Relaxed structures from a DFT study of Re on Zn's site in Zn2SnO4 (P4122)

They can include metastable forms and reference structures, such as a clean host or a free molecule. Learned potentials proposed many of the starting structures, and made any amorphous part.

A periodic cell (O64ReSn16Zn31, charge +3, atomic moments summing to 2 μB), relaxed in r2SCAN with forces of up to 0.13 eV/Å left:
112
Lattice="6.133 6.133 -8.6148 6.133 -6.133 -8.6148 -6.133 6.133 -8.6148" pbc="T T T"
O 6.026 4.622 -23.655
Zn 4.651 6.104 -23.61
O 4.55 3.211 -21.624
O 4.566 6.09 -21.586
O 7.707 3.211 -21.454
Sn 3.07 4.702 -21.533
Zn 6.132 4.756 -21.53
Zn 4.574 7.691 -20.425
O 2.961 4.55 -19.454
Sn 7.553 3.076 -19.386
O 6.199 4.578 -19.445
O 2.868 1.534 -19.282
O 6.18 1.57 -19.31
O 9.055 1.574 -19.283
O 2.92 7.713 -19.294
Zn 4.616 4.61 -18.292
O 1.498 2.84 -17.303
O 7.725 2.939 -17.307
O 1.565 6.184 -17.294
O 1.577 9.064 -17.313
O 4.56 0.025 -17.182
O 1.463 0.112 -17.208
O 10.795 0.107 -17.246
Re 0.006 1.403 -17.232
Sn 3.147 1.43 -17.23
Zn 6.134 1.356 -17.23
Sn 9.121 1.425 -17.234
O 4.544 2.941 -17.156
O 4.568 6.197 -17.164
Sn 3.07 7.562 -17.224
Zn 7.649 4.608 -16.17
Zn 1.554 4.645 -16.104
Zn 1.545 10.593 -16.071
O -0.001 1.625 -15.289
O 9.392 1.539 -15.182
O 3.21 1.574 -15.181
O 6.083 1.57 -15.152
O 3.202 7.714 -15.155
Zn 4.775 -0.005 -15.058
Sn 4.712 3.076 -15.075
Zn 4.753 6.149 -15.077
Zn -1.382 6.163 -15.074
O -0.056 7.717 -15.136
Sn -1.441 9.2 -15.082
O 3.199 -1.574 -14.992
O 6.07 -1.567 -15.01
O 9.331 -1.564 -14.997
Sn -1.498 3.113 -15.042
O -0.086 4.547 -15.037
O 3.197 4.544 -14.996
O 6.065 4.579 -15.018
Zn 7.661 1.554 -13.97
Zn 1.559 7.693 -14.004
Zn 1.666 1.57 -13.938
O 4.56 -2.922 -13
O 4.565 -0.056 -12.973
O -1.586 3.19 -13.01
O 4.556 3.21 -13.008
O -1.574 6.068 -12.99
O 4.573 6.077 -12.962
Sn 3.065 -1.429 -12.92
Zn 6.129 -1.368 -12.926
O 1.558 -0.056 -12.887
O 7.704 -0.064 -12.858
Sn 3.066 4.703 -12.927
Zn 0.001 4.765 -12.92
Zn 6.131 4.755 -12.932
O 1.566 6.077 -12.875
O 7.715 -2.943 -12.836
O 1.569 3.211 -12.848
O 7.712 3.211 -12.839
Zn -1.528 7.687 -11.879
Zn 4.465 7.702 -11.911
Zn 4.572 1.559 -11.843
O 2.935 -1.589 -10.85
O -3.203 4.571 -10.85
O 2.932 4.559 -10.856
Sn 7.63 -3.018 -10.803
O 6.216 -1.585 -10.81
Zn 1.377 0.015 -10.771
Zn 7.512 0.03 -10.773
Sn 1.431 3.065 -10.768
Sn 7.571 3.067 -10.766
O 0.06 4.566 -10.837
O 6.239 4.626 -10.806
Zn 1.356 6.128 -10.79
O 0.059 1.569 -10.716
O 2.928 1.58 -10.693
O 6.186 1.584 -10.711
O 6.125 -4.505 -10.555
Zn 4.585 4.467 -9.772
Zn 4.577 -1.488 -9.742
Zn -1.538 4.529 -9.696
O 1.563 0.063 -8.683
O 1.579 2.921 -8.704
O 1.569 6.157 -8.667
O 4.565 0.05 -8.553
Zn -0.001 1.381 -8.616
Sn 3.061 1.429 -8.624
Zn 6.132 1.372 -8.616
O 4.644 -3.299 -8.544
O -1.582 2.922 -8.529
O 4.554 2.93 -8.536
Zn 1.533 4.529 -7.538
O 3.21 1.58 -6.554
O -0.061 1.57 -6.517
Sn -1.433 3.065 -6.465
O 3.171 -1.584 -6.393
Zn 1.557 1.559 -5.424
Sn 3.06 -1.431 -4.315
O 1.564 -0.043 -4.266
Zn 1.479 -0.029 -2.244

A periodic cell (O64ReSn16Zn31, charge +1, atomic moments summing to 2.2 μB), relaxed in r2SCAN with forces of up to 0.34 eV/Å left:
112
Lattice="6.133 6.133 -8.6148 6.133 -6.133 -8.6148 -6.133 6.133 -8.6148" pbc="T T T"
O 6.053 4.6 -23.653
Zn 4.698 6.123 -23.636
O 4.557 3.216 -21.632
O 4.566 6.086 -21.582
O 7.705 3.209 -21.46
Zn 6.135 4.761 -21.537
Zn 4.57 7.69 -20.432
O 2.944 4.552 -19.464
Sn 7.557 3.07 -19.392
O 6.193 4.575 -19.446
O 2.919 1.558 -19.31
O 6.184 1.565 -19.32
O 9.053 1.574 -19.288
O 2.918 7.712 -19.295
Zn 4.596 4.595 -18.301
O 1.532 2.876 -17.312
O 7.704 2.938 -17.312
O 1.567 6.181 -17.287
O 1.577 9.069 -17.308
O 4.578 0.025 -17.176
O 1.525 0.119 -17.248
O 10.739 0.117 -17.215
Sn 3.143 1.432 -17.246
Zn 6.132 1.363 -17.23
Sn 9.124 1.432 -17.215
O 4.562 2.938 -17.15
O 4.563 6.194 -17.171
Sn 3.065 7.566 -17.225
Zn 7.665 4.596 -16.162
Zn 1.558 4.617 -16.112
Zn 1.558 10.669 -16.118
O -0.054 1.566 -15.177
O 3.212 1.574 -15.175
O 9.345 1.557 -15.151
O 3.205 7.708 -15.157
Zn 4.769 -0.004 -15.06
O 6.08 1.565 -15.142
Sn 4.708 3.071 -15.07
Zn -1.379 6.146 -15.079
Zn 4.755 6.14 -15.077
O -0.055 7.703 -15.141
Sn -1.43 9.201 -15.086
O 3.205 -1.573 -14.996
O 6.074 -1.569 -15.012
O 9.343 -1.558 -15.004
Sn -1.483 3.083 -15.031
O -0.078 4.547 -15.028
O 3.202 4.549 -14.994
O 6.07 4.576 -15.015
Zn 1.615 1.559 -13.972
Zn 7.666 1.563 -13.972
Zn 1.56 7.693 -14.006
O 4.559 -2.929 -13.002
O 4.565 -0.059 -12.971
O -1.586 3.202 -12.99
O 4.559 3.208 -13.002
O -1.569 6.072 -12.99
O 4.566 6.074 -12.971
O 7.716 -2.93 -12.859
Sn 3.066 -1.435 -12.924
Zn 6.13 -1.369 -12.927
Sn 9.204 -1.426 -12.927
O 1.565 -0.058 -12.877
O 7.7 -0.061 -12.858
Sn 3.066 4.697 -12.924
Zn 0.002 4.765 -12.92
Zn 6.128 4.76 -12.924
O 1.567 6.074 -12.877
O 1.572 3.204 -12.845
O 7.707 3.216 -12.83
Zn -1.534 7.695 -11.876
Zn 4.517 7.691 -11.876
Zn 4.572 1.559 -11.841
O 2.929 -1.584 -10.854
O 2.926 4.559 -10.852
Sn 7.614 -3.05 -10.819
O 6.208 -1.587 -10.819
Zn 1.375 0.007 -10.77
Zn 7.509 0.012 -10.769
Sn 1.43 3.062 -10.769
Sn 7.56 3.067 -10.761
O -3.213 4.575 -10.845
O 0.056 4.564 -10.836
O 6.211 4.599 -10.809
Zn 1.362 6.129 -10.788
O 6.186 -4.568 -10.67
O 0.056 1.565 -10.712
O 2.925 1.575 -10.691
O 6.186 1.569 -10.705
Zn 4.573 -1.516 -9.735
Zn -1.548 4.542 -9.699
Zn 4.573 4.534 -9.73
O 1.566 0.061 -8.677
O 1.576 2.921 -8.702
O 1.554 6.159 -8.672
Re 6.129 -4.663 -8.615
O 4.564 0.049 -8.56
Zn -0.001 1.375 -8.616
Sn 3.065 1.433 -8.623
Zn 6.132 1.369 -8.615
O 4.599 -3.255 -8.537
O -1.579 2.921 -8.531
O 4.554 2.935 -8.539
Zn 1.545 4.542 -7.535
O 3.212 1.579 -6.553
O -0.059 1.565 -6.52
Sn -1.433 3.063 -6.463
O 3.185 -1.582 -6.386
Zn 1.561 1.557 -5.415
Sn 3.06 -1.426 -4.308
O 1.564 -0.047 -4.265
Zn 1.434 -0.011 -2.211

A periodic cell (O64ReSn16Zn31, charge +5), relaxed in r2SCAN with forces of up to 0.22 eV/Å left:
112
Lattice="6.133 6.133 -8.6148 6.133 -6.133 -8.6148 -6.133 6.133 -8.6148" pbc="T T T"
O 5.99 4.656 -23.654
Zn 4.603 6.1 -23.506
O 4.541 3.205 -21.61
Sn 3.051 4.683 -21.504
Zn 6.114 4.741 -21.496
O 4.547 6.074 -21.53
O 7.7 3.203 -21.443
Zn 4.568 7.693 -20.395
Sn 7.535 3.088 -19.381
O 2.943 4.54 -19.426
O 6.189 4.584 -19.436
O 2.808 1.525 -19.254
O 6.181 1.561 -19.289
O 2.91 7.716 -19.287
O 9.072 1.583 -19.244
Zn 4.612 4.643 -18.292
O 10.888 0.14 -17.307
O 1.404 2.796 -17.299
O 7.711 2.971 -17.295
O 1.555 6.193 -17.298
O 1.572 9.072 -17.307
O 4.531 0.024 -17.187
Zn 6.129 1.332 -17.227
Sn 3.182 1.475 -17.241
Sn 9.069 1.475 -17.211
O 4.547 2.967 -17.155
O 4.565 6.208 -17.155
Sn 3.068 7.566 -17.218
O 1.367 0.142 -17.147
Zn 1.562 4.701 -16.074
Zn 1.531 10.484 -15.975
O -0.003 1.577 -15.351
O 9.447 1.524 -15.198
O 3.186 1.584 -15.208
O 6.074 1.563 -15.164
Zn 4.754 -0.015 -15.06
Sn 4.722 3.091 -15.07
Zn -1.38 6.176 -15.07
Zn 4.751 6.156 -15.078
O -0.058 7.737 -15.133
O 3.193 7.719 -15.147
Sn -1.461 9.204 -15.074
O 3.189 -1.574 -14.979
O 6.058 -1.561 -15.004
O 9.321 -1.555 -14.974
Sn -1.48 3.138 -15.037
O -0.07 4.548 -15.03
O 3.199 4.544 -14.998
O 6.066 4.588 -15.013
Zn 1.553 7.686 -13.999
Zn 7.612 1.548 -13.935
Zn 1.737 1.56 -13.871
O 4.556 -2.923 -12.991
O 4.55 -0.054 -12.979
O -1.578 3.173 -13.017
O 4.556 3.203 -13.008
O -1.572 6.06 -12.994
O 4.579 6.065 -12.957
Sn 3.058 -1.434 -12.907
Zn 6.118 -1.367 -12.934
O 1.542 -0.069 -12.882
Sn 3.065 4.698 -12.932
Zn 6.136 4.743 -12.949
Zn 0.005 4.768 -12.903
O 1.572 6.079 -12.859
O 7.697 -2.96 -12.816
O 7.694 -0.071 -12.845
O 1.567 3.21 -12.847
O 7.711 3.208 -12.84
Zn 4.39 7.694 -11.967
Zn -1.496 7.674 -11.898
Zn 4.569 1.552 -11.839
O -3.2 4.58 -10.86
O 2.934 4.559 -10.859
Sn 7.602 -2.992 -10.795
O 2.92 -1.589 -10.842
O 6.188 -1.583 -10.807
Zn 1.368 0.021 -10.761
Zn 7.5 0.044 -10.769
Sn 1.426 3.063 -10.76
Sn 7.584 3.074 -10.762
O 0.063 4.571 -10.832
O 6.264 4.657 -10.795
Zn 1.368 6.117 -10.779
O 0.057 1.573 -10.708
O 2.929 1.585 -10.69
O 6.181 1.607 -10.705
O 6.125 -4.554 -10.484
Zn 4.592 4.351 -9.86
Zn 4.553 -1.428 -9.766
Zn -1.538 4.516 -9.7
O 1.557 0.076 -8.683
O 1.58 2.929 -8.699
Re 6.126 -4.799 -8.611
Zn -0.006 1.398 -8.613
Sn 3.053 1.435 -8.62
Zn 6.127 1.39 -8.612
O 1.59 6.154 -8.65
O 4.721 -3.339 -8.537
O 4.565 0.06 -8.54
O -1.591 2.928 -8.524
O 4.55 2.938 -8.53
Zn 1.511 -1.484 -7.541
Zn 1.524 4.514 -7.52
O -0.069 1.574 -6.517
O 3.209 1.582 -6.549
Sn -1.437 3.064 -6.463
O 3.179 -1.596 -6.407
Zn 1.548 1.561 -5.438
Sn 3.069 -1.448 -4.33
O 1.572 -0.057 -4.304
Zn 1.517 -0.031 -2.327

A periodic cell (O64ReSn16Zn31, charge +2, atomic moments summing to 2.9 μB), relaxed in r2SCAN with forces of up to 0.21 eV/Å left:
112
Lattice="6.133 6.133 -8.6148 6.133 -6.133 -8.6148 -6.133 6.133 -8.6148" pbc="T T T"
O 6.053 4.6 -23.654
Zn 4.697 6.119 -23.632
O 4.556 3.213 -21.628
O 4.568 6.086 -21.583
O 7.71 3.206 -21.455
Sn 3.073 4.706 -21.542
Zn 6.135 4.757 -21.535
Zn 4.57 7.687 -20.427
O 2.947 4.551 -19.464
Sn 7.56 3.069 -19.389
O 6.197 4.57 -19.443
O 2.911 1.562 -19.294
O 6.189 1.565 -19.316
O 9.065 1.577 -19.283
O 2.917 7.715 -19.294
Zn 4.6 4.6 -18.3
O 1.516 2.874 -17.311
O 7.716 2.939 -17.311
O 1.565 6.188 -17.291
O 1.578 9.068 -17.312
O 4.569 0.028 -17.18
O 1.517 0.118 -17.242
O 10.749 0.121 -17.221
Sn 3.138 1.427 -17.241
Zn 6.132 1.359 -17.231
Sn 9.123 1.427 -17.223
O 4.547 2.938 -17.152
O 4.563 6.194 -17.17
Sn 3.068 7.567 -17.225
Zn 7.66 4.601 -16.164
Zn 1.553 4.635 -16.111
Zn 1.559 10.655 -16.112
O -0.058 1.573 -15.186
O 3.2 1.576 -15.18
O 9.354 1.562 -15.17
O 3.205 7.711 -15.157
Zn 4.766 -0.007 -15.062
O 6.075 1.565 -15.146
Sn 4.704 3.069 -15.072
Zn 4.753 6.14 -15.078
Zn -1.382 6.151 -15.075
O -0.057 7.706 -15.137
Sn -1.431 9.203 -15.083
O 3.206 -1.575 -14.994
O 6.073 -1.569 -15.014
O 9.345 -1.558 -15.003
Sn -1.486 3.095 -15.022
O -0.081 4.549 -15.03
O 3.197 4.546 -14.995
O 6.065 4.571 -15.019
Zn 1.609 1.557 -13.963
Zn 7.665 1.561 -13.978
Zn 1.56 7.691 -14.006
O 4.562 -2.928 -13.002
O 4.564 -0.059 -12.972
O -1.59 3.198 -12.988
O 4.553 3.205 -13.007
O -1.573 6.071 -12.985
O 4.567 6.07 -12.971
O 7.72 -2.934 -12.858
Sn 3.067 -1.436 -12.923
Zn 6.131 -1.366 -12.928
O 1.564 -0.062 -12.877
O 7.703 -0.061 -12.863
Sn 3.063 4.697 -12.924
Zn -0.001 4.767 -12.919
Zn 6.128 4.756 -12.926
O 1.567 6.074 -12.875
O 1.568 3.205 -12.846
O 7.708 3.212 -12.835
Zn -1.532 7.694 -11.871
Zn 4.522 7.69 -11.886
Zn 4.571 1.557 -11.841
O 2.934 -1.587 -10.851
O 2.926 4.559 -10.852
Sn 7.616 -3.041 -10.823
O 6.212 -1.586 -10.817
Zn 1.377 0.006 -10.77
Zn 7.511 0.017 -10.772
Sn 1.429 3.063 -10.769
Sn 7.562 3.069 -10.765
O -3.214 4.574 -10.846
O 0.057 4.564 -10.833
O 6.212 4.6 -10.809
Zn 1.365 6.126 -10.786
O 6.188 -4.563 -10.663
O 0.059 1.564 -10.713
O 2.925 1.578 -10.69
O 6.187 1.572 -10.71
Zn 4.578 -1.501 -9.734
Zn -1.549 4.54 -9.699
Zn 4.573 4.524 -9.734
O 1.567 0.062 -8.678
O 1.578 2.922 -8.703
O 1.561 6.161 -8.668
Re 6.135 -4.678 -8.617
O 4.565 0.054 -8.556
Zn -0.002 1.374 -8.616
Sn 3.064 1.434 -8.622
Zn 6.132 1.375 -8.616
O 4.615 -3.261 -8.535
O -1.579 2.922 -8.531
O 4.553 2.936 -8.536
Zn 1.546 4.539 -7.534
O 3.213 1.583 -6.553
O -0.06 1.564 -6.519
Sn -1.431 3.063 -6.464
O 3.182 -1.582 -6.385
Zn 1.561 1.554 -5.419
Sn 3.058 -1.428 -4.307
O 1.563 -0.048 -4.264
Zn 1.435 -0.014 -2.215

A periodic cell (O64ReSn16Zn31, charge +4, atomic moments summing to 1 μB), relaxed in r2SCAN with forces of up to 0.49 eV/Å left:
112
Lattice="6.133 6.133 -8.6148 6.133 -6.133 -8.6148 -6.133 6.133 -8.6148" pbc="T T T"
O 5.993 4.648 -23.67
Zn 4.607 6.097 -23.565
O 4.543 3.208 -21.625
O 4.553 6.078 -21.565
O 7.698 3.21 -21.457
Sn 3.059 4.685 -21.522
Zn 6.121 4.748 -21.525
Zn 4.571 7.692 -20.423
Sn 7.536 3.082 -19.394
O 2.959 4.549 -19.443
O 6.188 4.583 -19.447
O 2.835 1.52 -19.277
O 6.173 1.566 -19.307
O 9.049 1.575 -19.28
O 2.918 7.713 -19.296
Zn 4.614 4.624 -18.289
O 10.826 0.135 -17.326
O 1.474 2.816 -17.306
O 7.712 2.948 -17.312
O 1.56 6.189 -17.3
O 1.572 9.067 -17.315
O 4.546 0.024 -17.185
Zn 6.13 1.343 -17.231
Sn 3.157 1.454 -17.234
Sn 9.101 1.454 -17.23
O 4.547 2.948 -17.155
O 4.565 6.203 -17.162
Sn 3.067 7.566 -17.225
O 1.429 0.137 -17.145
Zn 1.563 4.666 -16.102
Zn 1.533 10.549 -16.034
O 0.008 1.597 -15.37
O 9.421 1.519 -15.188
O 3.21 1.573 -15.186
O 6.086 1.564 -15.156
O 3.199 7.713 -15.155
Zn 4.769 -0.008 -15.055
Sn -1.504 3.128 -15.064
Sn 4.721 3.08 -15.072
Zn 4.756 6.15 -15.082
Zn -1.38 6.172 -15.074
O -0.059 7.73 -15.138
Sn -1.459 9.202 -15.082
O 3.191 -1.573 -14.99
O 6.062 -1.565 -15.008
O 9.313 -1.56 -14.994
O -0.08 4.542 -15.046
O 3.2 4.541 -15.002
O 6.069 4.583 -15.019
Zn 7.648 1.544 -13.956
Zn 1.555 7.692 -14.007
Zn 1.735 1.563 -13.886
O 4.558 -2.925 -12.998
O 4.556 -0.06 -12.971
O -1.579 3.18 -13.034
O 4.559 3.207 -13.007
O -1.575 6.061 -12.996
O 4.577 6.067 -12.962
Sn 3.061 -1.438 -12.918
Zn 6.122 -1.373 -12.929
O 1.548 -0.066 -12.888
O 7.699 -0.075 -12.852
O 1.565 3.209 -12.853
Sn 3.064 4.695 -12.935
Zn 6.136 4.746 -12.94
Zn 0.003 4.763 -12.92
O 1.57 6.075 -12.881
O 7.703 -2.954 -12.819
O 7.714 3.206 -12.841
Zn 4.395 7.695 -11.962
Zn -1.522 7.682 -11.893
Zn 4.571 1.555 -11.84
O -3.194 4.573 -10.858
O 2.931 4.56 -10.863
Sn 7.629 -3.002 -10.792
O 2.925 -1.59 -10.849
O 6.203 -1.591 -10.803
Zn 1.366 0.016 -10.767
Zn 7.503 0.037 -10.773
Sn 1.429 3.064 -10.768
Sn 7.58 3.068 -10.768
O 0.06 4.569 -10.842
O 6.262 4.647 -10.797
Zn 1.355 6.127 -10.798
O 0.054 1.572 -10.719
O 2.925 1.579 -10.696
O 6.184 1.595 -10.709
O 6.116 -4.532 -10.485
Zn 4.588 4.414 -9.818
Zn 4.561 -1.467 -9.747
Zn -1.533 4.521 -9.7
O 1.558 0.067 -8.687
O 1.577 2.923 -8.708
O 1.579 6.158 -8.667
Re 6.127 -4.758 -8.619
Zn -0.004 1.389 -8.618
Sn 3.055 1.431 -8.625
Zn 6.128 1.38 -8.615
O 4.649 -3.316 -8.549
O 4.562 0.056 -8.548
O -1.587 2.923 -8.529
O 4.55 2.933 -8.536
Zn 1.513 -1.514 -7.558
Zn 1.518 4.522 -7.541
O 3.204 1.579 -6.554
O -0.066 1.573 -6.519
Sn -1.44 3.065 -6.468
O 3.168 -1.585 -6.406
Zn 1.55 1.559 -5.43
Sn 3.063 -1.445 -4.328
O 1.569 -0.054 -4.287
Zn 1.514 -0.035 -2.286

A periodic cell (O64ReSn16Zn31, charge +3, atomic moments summing to 1.9 μB), relaxed in r2SCAN with forces of up to 0.20 eV/Å left:
112
Lattice="6.133 6.133 -8.6148 6.133 -6.133 -8.6148 -6.133 6.133 -8.6148" pbc="T T T"
Zn 4.639 6.059 -23.721
O 6.072 4.589 -23.616
O 4.546 3.199 -21.622
O 4.587 6.066 -21.615
O 7.704 3.241 -21.452
Zn 6.059 4.639 -21.513
Zn 4.548 7.683 -20.462
O 2.93 4.56 -19.462
O 6.199 4.572 -19.453
Sn 7.563 3.056 -19.374
O 2.919 1.579 -19.327
O 6.189 1.559 -19.321
O 9.065 1.581 -19.305
O 2.929 7.716 -19.303
Zn 4.561 4.586 -18.306
O 7.699 0.05 -17.288
Sn 3.061 1.434 -17.301
O 1.563 2.908 -17.307
O 7.718 2.928 -17.307
O 1.573 6.197 -17.289
O 1.583 9.057 -17.312
O 1.548 0.089 -17.223
O 10.706 0.063 -17.166
Zn 6.131 1.364 -17.228
Sn 9.191 1.429 -17.236
O 4.576 6.191 -17.177
Zn 0.007 7.506 -17.231
Sn 3.072 7.569 -17.236
O 4.541 0.064 -17.135
O 4.522 2.909 -17.105
Zn 1.558 4.597 -16.176
Zn 1.555 10.677 -16.156
O 9.37 1.568 -15.155
O 3.217 7.712 -15.159
Zn 4.82 -0.046 -15.079
O 3.066 1.628 -15.094
O 6.035 1.568 -15.121
Sn -1.513 3.127 -15.085
Sn 4.749 3.126 -15.07
Zn -1.37 6.155 -15.072
Zn 4.777 6.161 -15.084
O -0.046 7.7 -15.126
Sn -1.427 9.192 -15.08
O 3.21 -1.566 -14.977
O 6.09 -1.577 -15.01
O 9.334 -1.587 -14.99
O 0.003 1.564 -15.021
O -0.045 4.523 -15
O 3.198 4.538 -14.985
O 6.1 4.606 -15.013
Re 1.538 1.538 -13.999
Zn 7.681 1.574 -13.979
Zn 1.57 7.687 -14.017
O 4.588 -2.949 -13.01
O 1.568 0.008 -12.973
O 4.519 -0.042 -12.995
O -1.568 3.21 -13.022
O 4.538 3.2 -13.016
O -1.583 6.095 -12.984
O 4.601 6.099 -12.983
Sn 3.129 -1.513 -12.914
Zn 6.146 -1.367 -12.921
Sn 9.19 -1.431 -12.918
O 7.7 -0.046 -12.873
O 1.63 3.057 -12.9
Sn 3.125 4.746 -12.931
Zn -0.053 4.828 -12.919
Zn 6.159 4.777 -12.911
O 1.568 6.034 -12.88
O 7.71 -2.911 -12.839
O 7.713 3.219 -12.836
Zn 4.587 1.563 -11.821
Zn -1.561 7.699 -11.85
O 2.9 -1.539 -10.868
O 0.067 4.541 -10.868
O 2.908 4.518 -10.894
Sn 7.562 -3.047 -10.781
O 6.18 -1.556 -10.831
Zn 7.509 0.013 -10.768
O 0.088 1.542 -10.772
Sn 7.566 3.068 -10.762
O -3.207 4.574 -10.842
O 6.193 4.577 -10.82
Zn 1.374 6.125 -10.77
O 6.208 -4.566 -10.744
O 2.906 1.559 -10.685
O 6.191 1.571 -10.71
Sn 1.431 3.056 -10.697
Zn 1.371 -0.034 -10.645
Zn 4.587 -1.546 -9.688
Zn -1.564 4.567 -9.695
Zn 4.585 4.556 -9.696
Zn 6.101 -4.766 -8.739
O 1.578 2.92 -8.67
O 1.571 0.071 -8.637
Zn -0.001 1.377 -8.6
Sn 3.084 1.433 -8.598
O 4.594 -3.235 -8.513
O 4.571 0.047 -8.548
O -1.557 2.926 -8.541
O 4.558 2.93 -8.533
Zn 1.564 -1.546 -7.536
Zn 1.564 4.569 -7.524
O -0.043 1.572 -6.52
O 3.22 1.581 -6.54
Sn -1.417 3.059 -6.474
O 3.187 -1.542 -6.373
Zn 1.569 1.573 -5.386
Sn 3.058 -1.417 -4.294
O 1.572 -0.042 -4.253
Zn -1.542 1.562 -3.231
Zn 1.384 -0.003 -2.171

A periodic cell (O64ReSn16Zn31, charge +1), relaxed in r2SCAN with forces of up to 0.17 eV/Å left:
112
Lattice="6.133 6.133 -8.6148 6.133 -6.133 -8.6148 -6.133 6.133 -8.6148" pbc="T T T"
Zn 4.674 6.094 -23.705
O 6.07 4.576 -23.628
O 4.55 3.197 -21.62
O 4.579 6.07 -21.597
Zn 6.096 4.674 -21.518
O 7.707 3.202 -21.449
Zn 4.561 7.686 -20.455
O 2.932 4.557 -19.465
Sn 7.564 3.048 -19.376
O 6.196 4.556 -19.44
O 2.924 1.583 -19.289
O 6.188 1.555 -19.323
O 9.067 1.579 -19.3
O 2.927 7.717 -19.302
Zn 4.572 4.576 -18.307
O 7.689 0.05 -17.286
O 1.571 2.922 -17.295
O 7.71 2.933 -17.308
O 1.572 6.192 -17.286
O 1.583 9.061 -17.308
O 1.558 0.073 -17.247
O 4.556 0.056 -17.156
O 10.688 0.058 -17.17
Sn 3.065 1.434 -17.226
Zn 6.125 1.371 -17.231
Sn 9.181 1.429 -17.232
O 4.576 6.196 -17.19
Zn 0.004 7.5 -17.23
Sn 3.071 7.567 -17.236
O 4.551 2.925 -17.141
Zn 1.563 4.589 -16.151
Zn 1.559 10.695 -16.148
O 9.333 1.573 -15.16
O 3.212 7.713 -15.164
Zn 4.794 -0.015 -15.076
O -0.097 1.554 -15.128
O 3.205 1.606 -15.126
O 6.075 1.568 -15.132
Sn -1.488 3.101 -15.079
Sn 4.728 3.093 -15.073
Zn -1.384 6.144 -15.076
Zn 4.764 6.142 -15.087
O -0.056 7.697 -15.133
Sn -1.431 9.194 -15.081
O 3.214 -1.581 -14.99
O 9.335 -1.584 -14.992
O -0.059 4.549 -15.013
O 3.213 4.568 -14.991
O 6.087 4.586 -15.018
Re 1.503 1.527 -13.994
Zn 7.68 1.566 -13.988
Zn 1.564 7.688 -14.011
O 4.576 -2.946 -13.01
O 4.553 -0.057 -12.981
O -1.577 3.207 -13.009
O 4.568 3.217 -13.001
O -1.574 6.086 -12.979
O 4.589 6.097 -12.978
Sn 3.103 -1.482 -12.923
Zn 6.142 -1.373 -12.921
Sn 9.195 -1.433 -12.918
O 1.555 -0.1 -12.893
O 7.703 -0.053 -12.865
O 1.614 3.212 -12.865
Sn -3.07 4.709 -12.91
Sn 3.097 4.738 -12.921
Zn -0.01 4.798 -12.923
Zn 6.142 4.768 -12.915
O 1.571 6.081 -12.865
O 7.713 -2.925 -12.836
O 7.713 3.21 -12.832
Zn 4.592 1.564 -11.844
Zn -1.566 7.689 -11.832
O 2.915 -1.573 -10.859
O 2.924 4.555 -10.856
Sn 7.57 -3.056 -10.765
O 6.191 -1.563 -10.824
Zn 7.51 0.008 -10.768
O 0.08 1.556 -10.754
Sn 1.435 3.068 -10.765
Sn 7.565 3.073 -10.759
O -3.207 4.567 -10.842
O 0.058 4.557 -10.843
O 6.2 4.581 -10.812
Zn 1.376 6.124 -10.765
O 6.204 -4.563 -10.714
Zn 1.377 -0.029 -10.717
O 2.919 1.57 -10.703
O 6.195 1.571 -10.708
Zn 4.576 -1.556 -9.696
Zn -1.558 4.58 -9.695
Zn 4.578 4.572 -9.699
Zn 6.104 -4.761 -8.666
O 1.57 0.065 -8.666
O 1.581 2.922 -8.705
O 4.568 0.052 -8.561
Zn 0.002 1.381 -8.62
Sn 3.077 1.434 -8.62
O 4.555 -3.215 -8.528
O -1.565 2.927 -8.544
O 4.556 2.931 -8.538
Zn 1.554 -1.548 -7.538
Zn 1.557 4.563 -7.541
O 3.21 1.581 -6.551
O -0.05 1.566 -6.525
Sn -1.422 3.06 -6.475
O 3.187 -1.557 -6.371
O -0.048 4.557 -6.401
Zn 1.562 1.56 -5.389
O 1.571 -0.048 -4.248
Zn -1.544 1.561 -3.221
Zn 1.397 0.006 -2.15
